At the r2SCAN+rVV10 level, a VN(110)/Pca2_1-Hf0.5Zr0.5O2(001)/VN(110) heterostructure under short-circuit boundary conditions (8 cation planes thick, ordered alloy, rock-salt VN strained to fit the film, single domain, polarization counted from cubic fluorite, at the interface that the polarization points away from) (remark: not checked against measurements; the electrode is strained by up to 6.4%; an electrode reconstructed; an interface reacted; the film reconstructed here) shows an areal density of Hf(film)–N(electrode) contacts of 1.3 per nm², a shortest Hf(film)–N(electrode) distance of 2.32 angstrom, an avg. contact length, film Hf to electrode N of 2.32 angstrom, an areal density of Zr(film)–V(electrode) contacts of 12.6 per nm², a shortest Zr(film)–V(electrode) distance of 2.94 angstrom and an avg. contact length, film Zr to electrode V of 3.44 angstrom.
According to r²SCAN, substitutional Be on the Cu site at the maximum of the generalized stacking fault energy (GSFE) curve for 1/2[1-10] slip on the (110) plane in Cu in Fm-3m has a d_min(Be–X) at the site nearest the fault plane, X = any neighboring atom of 2.224 angstrom, a Q_Bader(Be), far from the fault of 1.27 e, a Be nearest-neighbour distance far from the fault plane of 2.489 angstrom and a relaxation volume at a bulk-like site far from the fault plane of -2.8 Å³.
According to LAK on r2SCAN geometries, an O atom (bonded to 4 In; 2.83 Å from the defect) at an O vacancy (charge 0; the missing O was bonded to 3 In and 1 Ga; nearest metals Ga at 1.6 Å, In at 1.9 Å, In at 2.4 Å, In at 2.5 Å and In at 3.7 Å) in amorphous InGaO_x (In/Ga = 3/1) (remark: such values missed their lab check; a learned potential made the glass) has a ¹⁷O NMR quadrupolar coupling parameter C_Q of -2.91 MHz.
According to HISS, O vacancy with added Cl near the amorphous HfO2/amorphous InGa3Zn2O8 interface (z = 0.7 Å into amorphous InGa3Zn2O8, with z = 0 at interface 1) (remark: one site in one model; a nearby site is lower; a lower state of another sort isn't counted; a lower structure may be missing; not checked against measurements) has a ΔE of the passivation reaction with Cl2 molecules as reference, EF = midgap of a-InGa3Zn2O8 (ΔE < 0 exothermic) of -0.18 eV and a ΔE of the reaction defect + HCl → passivated defect + 1/2 H2 at EF = midgap of amorphous InGa3Zn2O8 (ΔE < 0 exothermic) of 0.83 eV.
According to r²SCAN, an aluminum-on-copper antisite defect (AlCu) in AlCu in C2/m (4i Wyckoff site of Cu, closest atom Al at a distance of 2.38 Å, unit cell with β = 125°) has a point-defect relaxation volume from a 240-site supercell calculation of 6.7 Å³, a shortest defect–Cu distance of 2.46 angstrom and a displacement of the Al defect atom from its site center of 0.10 angstrom.
At the r2SCAN+rVV10 level, Ca/V co-substituted AlN in the layered hexagonal phase, kept flat, with cation-site fractions of 16.7% and 8.33%, respectively (zero external stress, random alloy modelled by one Al36Ca8V4N48 SQS) shows an effective number of nearest neighbors of N of 4.1 and an average bond length of N of 1.972 angstrom.
According to PBEsol on r2SCAN+rVV10 geometries, an unsupported (001) nanosheet comprising 6 cationic layers of orthorhombic Pca21-HfO2 (polar axis c, 1×2 cell, with 2 × (OH⁻ added on the positive face and H⁺ added on the negative face), doped with 1 Al for Hf and 1 F for O per 52 Å² cell, dopants in the outermost cation layer at the polarization's positive face) (remark: not checked against measurements; sensitive to the arrangement of H) has a change in E_vac(positive polar face) − E_vac(negative polar face) due to doping of -0.09 eV.
At the harmonic transition-state theory on r2SCAN+rVV10//rev-vdW-DF2 level, the reaction CH3C(CH2)CH2* + O* → CH3C(CH)CH2* + OH* on W(110) (remark: the same calculation in rev-vdW-DF2 missed its lab check on barriers) shows a log10(kf/s⁻¹) at 200 °C, per site at unit coverages of -1.7, a log10(kf/s⁻¹) at 300 °C, per site at unit coverages of 0.9, a log10(kf/s⁻¹) at 400 °C, per site at unit coverages of 2.7 and a log10 kb (s⁻¹ per site, unit coverages) at 300 °C of 8.2.
According to r2SCAN+rVV10, the reaction OH* + EtOH → OEt* + H2O (EtOH = ethanol) on OH/NH-covered β-Si3N4(0001), with 6.0 OH nm⁻² and 6.0 NH nm⁻² (1.50 nm² of surface per supercell) (remark: the slab has a lower form) has a newly formed Si-O bond length in the product of 1.64 angstrom.
At the r²SCAN level, NP-SnPtLa (r2SCAN-relaxed structure, b < a < c) shows a Sharvin conductance per unit area through the (111) plane of 0.415 ×10¹⁵ S/m².
At the r2SCAN+rVV10 level, AlMe3 adsorbed on bare GaN(10-10) (adsorbed without dissociation, 1.01/nm²) (remark: partly dissociated, with a bond stretched by over 18%; at best metastable, as a reacted form is lower in r2SCAN+rVV10) shows an adsorption-induced deformation energy of the surface of 0.90 eV, a deformation energy of the adsorbate of 3.68 eV, an interaction term of the adsorption energy, with adsorbate and surface in their deformed geometries of -7.01 eV and a nonlocal correlation contribution to the adsorption energy (dispersion) of -0.41 eV.
According to PBEsol ΔSCF on r2SCAN+rVV10 geometries, an O atom (bonded to H and C; donating an H bond to O) of intact adsorbed acetic acid on amorphous Al2O3 with 7.2 OH groups/nm² (surface coverage 0.90 nm⁻²) (remark: not checked against measurements; one small patch, and a learned potential made the glass; the surface is metastable, as it has a lower form) has an O 1s core-electron binding energy shift (ΔCEBE) relative to the O with bonded neighbours H and C in AcOH vapour of -1.09 eV.
According to rev-vdW-DF2, Rh(C2H4)2(acac) adsorbed on Rh(211) precovered with 11.2 B per nm² (1.78 nm² cell, acac: acetylacetonate) (remark: this method missed its lab check on clean surfaces) has an adsorption energy E_ads (negative = bound) of -2.74 eV.
According to B3LYP-D4/C-PCM, the second intermediate in the aqueous cleavage of the Si-Si bond of Si(OSiH3)3-SiH3 (a cluster model of silicon under its native oxide) by HF2⁻ (3 further explicit waters, etchant at 1 mol/L, associative path; at this point: with the bond broken and a new group on the center) has a length of the Si–Si bond to the leaving group of 4.084 angstrom, a Si–F bond distance (new bond) of 1.608 angstrom and a new bond–leaving group bond angle of 167 deg.
According to HSE, the N-for-O substitution in amorphous Ga-Zn oxide with 1 Ga to every 1 Zn (Ga–O bond distances of 1.88, 1.88 and 1.97 Å at this oxygen site before the defect is introduced) (remark: a learned potential made the glass; not checked against measurements, and a related check on crystals missed; a single hole may be bound too weakly; one site in one model) has a U_eff of 0.37 eV.
According to a collision-limit estimate on ωB97M(2)//PBE0-D3(BJ), the gas-phase reaction B(NMe2)2(OH) → B(NMe2)(OH) + NMe2 (remark: not checked against measurements) has a common logarithm of an upper bound on the high-pressure-limit rate constant in s⁻¹ at 200 °C of -30.9, a common logarithm of an upper bound on the high-pressure-limit rate constant in s⁻¹ at 300 °C of -22.0 and a common logarithm of an upper bound on the high-pressure-limit rate constant in s⁻¹ at 400 °C of -15.8.
According to transition-state theory on r2SCAN+rVV10 (no better than guessing on published processes), the initial uptake of HfCl4 after the inhibitor butyl(dimethylamino)dimethylsilane (100 Pa; a full layer wherever it stays) on clean W(110) surface versus an a-SiO2 surface with 4.1 OH groups per nm² (10 Pa precursor partial pressure) (remark: this method missed its lab check on sticking probabilities; first steps on ideal surfaces, not a film's selectivity; one patch of a glass that a learned potential made; the limits are for a further step that takes 1 s or no time; the slab has a lower form; this approach missed its lab check on selectivity; uptake on SiO2 may be too high; uptake on W(110) is rough) has a log10 uptake-rate ratio, W(110) over SiO2, at 250 °C (lower bound) of 2.9, a log10 uptake-rate ratio, W(110) over SiO2, at 350 °C (lower bound) of 0.3, an upper end of the range of log10(rate on W(110) / rate on SiO2) for uptake at 250 °C of 4.7 and an upper end of the range of log10(rate on W(110) / rate on SiO2) for uptake at 350 °C of 4.4.
At the HSE06 on r2SCAN geometries level, an O atom (bonded to 3 In at 2.04 to 2.12 Å) in amorphous In-Ga-Zn oxide (In:Ga:Zn = 4:2:3) (defect-free, quenched sample 2) (remark: such values missed their lab check; a learned potential made the glass) shows a ¹⁷O NMR quadrupolar coupling parameter C_Q of 6.53 MHz.
At the DLPNO-CCSD(T)/CBS//B3LYP-D4 plus ωB97M-V/SMD solvation level, Si-O bond breaking by OH⁻(aq) in a cluster model of hydrogen silsesquioxane (SiH2(OSiH3)-OSiH3) (3 additional explicit water molecules, 1 M etchant, associative mechanism) (remark: this method missed its lab check) shows a G_rel of the reactant complex (RC) at 25 °C, with the infinitely separated reactants set to zero of 40.7 kJ mol⁻¹, an activation free energy ΔG‡ from the isolated reactants to TS1 at 25 °C (H transfer with formation of the Si-O bond) of 48.1 kJ mol⁻¹, a ΔG(INT) vs. separated reactants (adduct, 25 °C) of 1.5 kJ mol⁻¹, a Gibbs free energy of TS2 (Si–O bond cleavage) relative to the separated reactants at 25 °C of 21.8 kJ mol⁻¹ and a G(product complex) − G(separated reactants) at 25 °C of -7.6 kJ mol⁻¹.
According to r2SCAN+rVV10, O3 adsorbed on Cl-terminated Ge(100)-(2×1) with one Cl per dimer atom (adsorbed without dissociation, 0.78/nm²) (remark: distant slab atoms move, so it may depend on the cell's size; at best metastable, as a reacted form is lower in r2SCAN+rVV10; a bond of the surface opens) has a length of the shortest adsorbate-to-surface O-Ge bond of 1.85 angstrom and a largest change in O-O bond length on adsorption of 0.208 angstrom.
At the harmonic transition-state theory on optB88-vdW//rev-vdW-DF2 level, the breakup of surface-bound SiHOC(CH3)(CHC(CH3)(O)) into surface-bound acac and SiH fragments on the PtSi(011) slab terminated by silicon (bulk cell edges b < a < c) (acac: acetylacetonate) (remark: the same calculation in rev-vdW-DF2 missed its lab check on barriers; a much lower path may exist) shows a 200 °C forward rate constant, log10(k/s⁻¹) of -1.3, a 300 °C forward rate constant, log10(k/s⁻¹) of 1.5, a 400 °C forward rate constant, log10(k/s⁻¹) of 3.5 and a log10 kb (s⁻¹ per site, unit coverages) at 300 °C of 4.8.
According to GGA-PBEsol, rutile TiO2 with 3 Zr for Ti in 8 formula units (one quasi-random cell, stress-free, space group Cm, the ideal rutile cell's axes a ≤ b, single domain at 0 K and fixed strain) (remark: the same calculation in r2SCAN+rVV10 missed its lab check; the cell is polar, so this may be a frozen ferroelectric's response; undoped rutile TiO2 comes out much too soft) has a secant permittivity along c between ±1 MV/cm of 99.1, a polarization change ΔP along c under an applied field of 1 MV/cm of 8.69 μC/cm² and an energy storage density at 1 MV/cm along c of 4.33 J/cm³.
According to r²SCAN, wurtzite-type GaN with magnesium substituted on 16.7% and zirconium on 16.7% of the cation sites (zero external stress, random alloy modelled by one Ga32Mg8Zr8N48 SQS) (remark: not checked against measurements) has a piezoelectrically stiffened longitudinal sound velocity along the c axis of 7.07 km/s.
At the r2SCAN+rVV10 level, one CH4 molecule in non-crystalline SiOCN with 11 atom % H (represented by Si40O40N18C10H14) (remark: not checked against measurements; the glass is a bond-switching model) shows a solution energy at the most stable site (relative to the free gas, negative if bound, median of 5 cells) of -0.37 eV and a zero-point-corrected solution energy at the lowest-energy site (gas-phase reference, negative when bound, median over 5 cells) of -0.33 eV.